- C3Mo2P3Ti4 (#15): DFT (r2SCAN) unscreened plasma energy of free electrons 2.79 eV, least unscreened plasma energy over polarisations 2.46 eV, lowest plasmon 21.78 eV, sunlight absorbed by an opaque piece 46 %, daylight through a 10 nm film 23 %, width of hyperbolic range 0.00 eV
- GaSn3Sr2 (#25): DFT (r2SCAN) unscreened plasma energy of free electrons 4.57 eV, least unscreened plasma energy over polarisations 3.39 eV, lowest plasmon 11.35 eV, sunlight absorbed by an opaque piece 47 %, daylight through a 10 nm film 30 %, width of hyperbolic range 0.00 eV
- Ga4Ir2MgRu (#166): DFT (r2SCAN) unscreened plasma energy of free electrons 4.77 eV, least unscreened plasma energy over polarisations 3.01 eV, lowest plasmon 19.44 eV, plasmonic quality −ε1/ε2 at 633 nm 0.07, sunlight absorbed by an opaque piece 45 %, daylight through a 10 nm film 25 %
- Al3Cu2Mg9Si7 (#174): DFT (r2SCAN) unscreened plasma energy of free electrons 3.10 eV, least unscreened plasma energy over polarisations 1.37 eV, lowest plasmon 15.11 eV, sunlight absorbed by an opaque piece 46 %, daylight through a 10 nm film 15 %, width of hyperbolic range 0.45 eV
- Au3Pt5 (#47): DFT (r2SCAN) unscreened plasma energy of free electrons 5.97 eV, least unscreened plasma energy over polarisations 5.28 eV, plasmonic quality −ε1/ε2 at 633 nm 0.85, sunlight absorbed by an opaque piece 26 %, daylight through a 10 nm film 24 %, width of hyperbolic range 0.00 eV
- ScTi2V (#123): DFT (r2SCAN) unscreened plasma energy of free electrons 2.91 eV, least unscreened plasma energy over polarisations 2.83 eV, lowest plasmon 8.35 eV, sunlight absorbed by an opaque piece 47 %, daylight through a 10 nm film 23 %, width of hyperbolic range 0.00 eV
- Nb3Ru2Ta2 (#12): DFT (r2SCAN) unscreened plasma energy of free electrons 4.72 eV, least unscreened plasma energy over polarisations 4.40 eV, lowest plasmon 14.91 eV, plasmonic quality −ε1/ε2 at 633 nm 0.14, sunlight absorbed by an opaque piece 35 %, daylight through a 10 nm film 14 %
- Sr2Pt5B4 (C2/m): DFT (r2SCAN) unscreened plasma energy of free electrons 3.33 eV, least unscreened plasma energy over polarisations 2.09 eV, lowest plasmon 14.18 eV, sunlight absorbed by an opaque piece 47 %, daylight through a 10 nm film 29 %, width of hyperbolic range 0.17 eV